First-principles data

crystal  space group  system  functional  remark  result
AlI4 adsorbed on Al/Cu-terminated η2-CuAl(001) (axes b < c < a)  -  -  RPBE//rev-vdW-DF2  the same calculation in rev-vdW-DF2 missed its lab check; some starts fell apart, so it may be short-lived  formation energy with Al(s), HI(g) and H2(g) as reference states -5.33 eV
oxygen vacancy (V_O) in amorphous indium titanium oxide with In:Ti = 5:1  -  -  HSE06 (relaxed in HSE06)  a learned potential made the glass; probably too shallow; leaves out levels buried in the valence band; some of its traps are shallow in r2SCAN, and may ionise in a larger cell  SD over sites of the filled KS defect level, q = 0 0.37 eV
H_i in a-Sn-Zn-O (Sn:Zn = 1:1)  -  averaged over samples  HISS  a learned potential made the glass; the activation energy is too high, to judge by measurements on In-Ga-Zn oxides  minimax barrier for long-range diffusion starting at the lowest-energy site, charge state +1 1.38 eV
hexagonal VN  No. 187  lithium diffusion via vacancies, on the V sublattice, in a pair with one V vacancy  r²SCAN  not checked against measurements; a structure wasn't relaxed in its final electronic state; activation energies built on it missed their lab check  migration barrier within the (001) plane 2.05 eV; Em (3D), upper bound 3.20 eV; maximum saddle-point energy of the dopant-moving jumps, with the lowest dopant–vacancy pair as zero 0.49 eV
V_O near the SiO2/4H-SiC(11-20) interface  -  1.2 Å into the amorphous SiO2 from interface 1, total charge 0, reaction: Si-Si + H2 → Si-H + H-Si  r²SCAN  one path at one site in one model; not checked against measurements  activation energy of the forward reaction 1.55 eV; activation energy of the reverse reaction 2.22 eV; EFS − EIS -0.67 eV
α-cristobalite SiO2(101) with 4.9 single Si-OH groups per nm²  -  reaction O-AlEt2* + O3 → O-AlEt(OOOEt)* (oxidant's insertion; following O-H* + AlEt3 → O-AlEt2* + C2H6; the grafted Al is bonded to one O and one OH of the surface), 1.63 nm² slab cell  RPBE//r²SCAN+rVV10  not checked against measurements  reaction energy with the separated reactants as the zero of energy, to the product -2.89 eV; best-site reaction energy, separated reactants to product (best of the sites found) -3.06 eV
hafnon (HfSiO4)  -  cobalt replacing hafnium, charge -1, spin 2, about C2v symmetry, nucleus: O with 1 Si at 1.62 Å, 1 Hf at 2.10 Å and 1 Co at 2.12 Å, 2.12 Å from the atom with the most spin, mean of 2 alike  r²SCAN on HSE06 geometries  in a test radical the isotropic part was over 25% off the all-electron value  ¹⁷O Fermi contact term -14.5 MHz; anisotropic ¹⁷O hyperfine coupling constant b (A∥ = a + 2b) -6.10 MHz
Cu  Fm-3m  cleavage through a sheet of La on Cu sites in the (100) plane, 3.92 La per nm² or 1 per 4 primitive cells of the plane, neutral cell, cut between atomic planes 1.79 Å apart, with La in the crystal before cleaving  r²SCAN  -  Bader charge on La 1.06 e; shortest La-Cu interatomic distance 2.527 Å; expansion perpendicular to the sheet 0.71 Å
alpha-Al2O3  No. 167  hafnium replacing aluminum adjacent to chlorine replacing oxygen, charge +1, spin 1/2, about C1 symmetry, nucleus: Al with 5 O at 1.77 to 2.04 Å and 1 Cl at 2.13 Å, 4.06 Å from the atom with the most spin  r²SCAN on HSE06 geometries  the isotropic part lacks core polarization  ²⁷Al isotropic hyperfine coupling constant 55.8 MHz; b(²⁷Al) = (A∥ − A_iso)/2 2.63 MHz
epitaxial Al0.25Ga0.75N constrained to the in-plane lattice of its GaN(0001) substrate  -  N atom (bonded to 4 Ga at 1.91 to 1.97 Å; 2.4 Å from the defect's centre; 0.9 Å into the Al0.25Ga0.75N from the interface at the Ga face (0001) of GaN) at interstitial H (charge -1; 2.3 Å into the Al0.25Ga0.75N from the interface at the Ga face (0001) of GaN) in a stack  HSE  one small model of the interface; the alloy is an ordered stand-in  IAO atomic charge of nitrogen in the electronic ground state -0.87 e
beta-Si3N4  No. 176  magnesium replacing silicon adjacent to aluminum replacing silicon, charge 0, spin 1/2, about C1 symmetry, nucleus: Si with 4 N at 1.72 to 1.74 Å, 1.73 Å from the atom with the most spin, mean of 2 alike  DD-PBE0 on HSE06 geometries  -  spin density integrated over the atom's Voronoi cell -0.002 electrons
hexagonal La2O3  -  zirconium replacing lanthanum adjacent to hafnium replacing lanthanum, charge +1, spin 1/2, about Cs symmetry, nucleus: Zr with 5 O at 2.05 to 2.16 Å, part of the defect and with the most spin  HSE  this charge is never the stable one; the isotropic part is numerically unsure by about 3 MHz; the isotropic part lacks core polarization  ⁹¹Zr hyperfine interaction tensor eigenvalue closest to zero 2.24 MHz; ⁹¹Zr principal hyperfine coupling constant of intermediate magnitude 2.66 MHz; A(⁹¹Zr) principal value (largest in magnitude) -19.6 MHz